Calculated properties

Task: estimate the rev-vdW-DF2 result for SiBrI* → SiI* + Br* on the Si-terminated tetragonal MoSi₂(112) surface (remark: this method missed its lab check).
Answer: forward barrier E_a,fwd, referenced to the adsorbed reactant 0.16 eV

Q: What does rev-vdW-DF2 give for the reaction CHCHCHCHCH* → CHCHCCHCH* + H* on Ni(111) (remark: this method missed its lab check)?
A: The forward barrier E_a,fwd, referenced to the adsorbed reactant is 0.35 eV.

Q: What does RPBE//rev-vdW-DF2 give for the reaction HCO* → CH* + O* on Mo(321)?
A: The forward barrier E_a,fwd, referenced to the adsorbed reactant is 0.23 eV.

Task: estimate the rev-vdW-DF2 result for the elementary step CH₃CH(CH₃)CH₂C(CH₃)CH₃* + * → CH₃CH(CH₃)CHC(CH₃)CH₃* + H* on Ru(10-11) (remark: this method missed its lab check).
Answer: forward barrier E_a,fwd, referenced to the adsorbed reactant 0.04 eV

Q: What does optB88-vdW//rev-vdW-DF2 give for the reaction Rh(EtCp)(CO)2* → Rh(EtCp)(CO)* + CO* on Rh(111) (remark: the same calculation in rev-vdW-DF2 missed its lab check; it probably has a faster way to split)?
A: The forward barrier E_a,fwd, referenced to the adsorbed reactant is 0.04 eV and the apparent activation energy relative to the gas-phase reactant is -3.37 eV.

Q: What does r2SCAN+rVV10//rev-vdW-DF2 give for the dissociation of adsorbed Ni(CO)₂ into adsorbed Ni(CO) and CO on Ni/Si-terminated NiSi(010) (lattice parameters b < a < c) (remark: the same calculation in rev-vdW-DF2 missed its lab check)?
A: The forward barrier E_a,fwd, referenced to the adsorbed reactant is 0.01 eV.

Task: estimate the rev-vdW-DF2 result for the reaction Mo((CH3)3CNH)((CH3)3CN)(NH2)* → Mo((CH3)3CNH2)((CH3)3CN)(NH)* on Mo/N-terminated β-Mo2N(001) (remark: this method missed its lab check; the program warned about an electronic state).
Answer: forward barrier E_a,fwd, referenced to the adsorbed reactant 1.50 eV

Q: What does RPBE//rev-vdW-DF2 give for the elementary step CNC(CH₃)NCHO* + * → CHNC(CH₃)NC* + O* on Ir(111)?
A: The forward barrier E_a,fwd, referenced to the adsorbed reactant is 1.27 eV.

Task: estimate the optB88-vdW//rev-vdW-DF2 result for N(CH₃)₂* dissociation to CH₃NCH₂* + H* on Si-terminated IrSi(011) (cell axes ordered b < a < c) (remark: the same calculation in rev-vdW-DF2 missed its lab check).
Answer: forward barrier E_a,fwd, referenced to the adsorbed reactant 0.73 eV

Q: What does optB88-vdW//rev-vdW-DF2 give for the reaction NiCl* → Ni* + Cl* on Al/Ni-terminated NiAl(110) precovered with 6.4 CH per nm² (0.94 nm² cell) (remark: the same calculation in rev-vdW-DF2 missed its lab check on clean surfaces' barriers; the surface itself rearranges; the layer rearranges into a lower form than its reference; the layer has a lower arrangement that the search missed; counts from the reactant's rearranged layer)?
A: The forward barrier E_a,fwd, referenced to the adsorbed reactant is 0.31 eV.

Q: What does r2SCAN+rVV10//rev-vdW-DF2 give for the reaction cyclo[CH(Si)CHCHCHCH]* → (Cp)* + Si* on Si-terminated C54-TiSi2(111) (remark: the same calculation in rev-vdW-DF2 missed its lab check; the surface itself rearranges)?
A: The forward barrier E_a,fwd, referenced to the adsorbed reactant is 0.29 eV.

Q: What does RPBE//rev-vdW-DF2 give for H atom transfer from adsorbed CH₃NH₂ to the Si-terminated NiSi₂(111) surface, leaving CH₂NH₂*?
A: The forward barrier E_a,fwd, referenced to the adsorbed reactant is 2.04 eV and the apparent activation energy relative to the gas-phase reactant is 1.54 eV.